compound	system	theory	remark	result
c-indium(III) oxide	point defect N(O), charge 0, spin 1/2, about C1 symmetry, nucleus: O with 4 In at 2.17 to 2.21 Å, 2.84 Å from the atom with the most spin	HSE06	-	isotropic ¹⁷O hyperfine coupling a -10.4 MHz; axial ¹⁷O hyperfine coupling b (A∥ = a + 2b) -6.34 MHz; quadrupole coupling eQVzz/h of ¹⁷O 0.96 MHz; field-gradient asymmetry η 0.06; net spin on the atom (in its Voronoi cell) 0.035 electrons; net s spin on the atom (in its PAW sphere) 0.002 electrons
Si–O bond cleavage in Si(OH)3-OSiH3 (a cluster model of SiO2) by HF in aqueous solution	3 further explicit waters, etchant at 1 mol/L, associative path	ωB97M-V/C-PCM//B3LYP-D4	this method missed its lab check	Gibbs energy of the reactant complex relative to the separated reactants (25 °C) 19.2 kJ/mol; Gibbs energy of the first transition state relative to the separated reactants (Si-F forms and 2 H transfers, 25 °C) 67.5 kJ/mol; Gibbs energy of the first intermediate relative to the separated reactants (adduct, 25 °C) 39.2 kJ/mol; Gibbs energy of the second intermediate relative to the separated reactants (adduct, 25 °C) 40.1 kJ/mol; Gibbs energy of the product complex relative to the separated reactants (25 °C) 13.2 kJ/mol